{"formula": "orthorhombic PbHfN₂", "sg": "Ima2, No. 46", "xc": "DFT (PBEsol)", "remark": "doubtful", "hole mass (harmonic mean over directions) [m_e]": 1.152}
{"formula": "monoclinic InGa₂AlP₄", "sg": "Pm, No. 6", "xc": "DFT (PBEsol)", "hole mass (harmonic mean over directions) [m_e]": 0.231}
{"formula": "trigonal CoNiAsP", "sg": "P3̄m1, No. 164", "case": "superlattice with 4/4 periodicity", "xc": "SevenNet-0 (machine-learned potential)", "formation energy [eV per atom]": -0.4}
{"formula": "CoNiAs2", "sg": "P-3m1", "xc": "DFT (PBE)", "lattice constant a [Å]": 3.608, "lattice constant c [Å]": 5.015, "density [g/cm³]": 7.856, "mean distance to the nearest neighbour [Å]": 2.419, "mean distance from As to its 6 nearest neighbours [Å]": 2.432}
{"formula": "trigonal TiSeS", "sg": "P3̄m1, No. 164", "case": "superlattice with 2/2 periodicity", "xc": "rev-vdW-DF2", "volume [Å³ per atom]": 20}
{"formula": "TaSTe", "case": "2D sheet, parallel bilayer, S-on-S stacking", "xc": "PW91", "density of states within about 0.2 eV of the Fermi level [states/eV per atom]": 0.709}
{"formula": "defect chalcopyrite cadmium gallium sulfide", "xc": "DFT (PBEsol)", "remark": "doubtful: it includes the strain energy of another functional's geometry", "formation energy [eV per atom]": -0.7}
{"formula": "monoclinic K₄Cl₂IBr", "sg": "P2/m, No. 10", "case": "superlattice with 1/1 periodicity", "xc": "DFT (LDA)", "volume [Å³ per atom]": 32}
{"formula": "indium(II) sulfide", "case": "2D sheet, bilayer, 180° twist, S on top of S", "xc": "HSE06@PBE", "theoretical smallest direct gap [eV]": 2.378}
{"formula": "orthorhombic TiSnSe₄", "sg": "P222₁, No. 17", "case": "superlattice with 2/2 periodicity", "xc": "LAK", "electron effective mass [electron masses]": 0.60}
{"formula": "titanium(IV) selenide", "case": "2D sheet, bilayer, one layer rotated by 180°, Se over deeper-lying Se", "xc": "PBE+D3(BJ)", "lattice constant a [Å]": 3.475, "mean distance to the nearest neighbour [Å]": 2.545, "height between the outermost atoms [Å]": 9.223, "spacing of the two layers' centres [Å]": 6.084}
{"formula": "orthorhombic TaVN₂", "sg": "Imm2, No. 44", "xc": "revPBE", "density of states within about 0.4 eV of the Fermi level [states/eV per atom]": 0.139}
{"formula": "SnSiCS", "case": "2D sheet, bilayer, parallel stacking, Sn over S", "xc": "HSE03", "remark": "doubtful: the run may have ended in a false, metastable or unconverged electronic or spin state", "ionization energy [eV]": 3.5}
{"formula": "hexagonal molybdenum mononitride", "sg": "P6₃/mmc, No. 194", "xc": "DFT (PBEsol)", "density of states within about 0.4 eV of the Fermi level [states/eV per atom]": 0.400}
{"formula": "indium(II) selenide", "case": "2D sheet", "xc": "hybrid DFT (HSE06)", "theoretical band gap [eV]": 2.5}
{"formula": "rhombohedral CoPd", "sg": "R3̄m, No. 166", "case": "superlattice with 1/1 periodicity", "xc": "MEAM (force field)", "volume [Å³ per atom]": 13}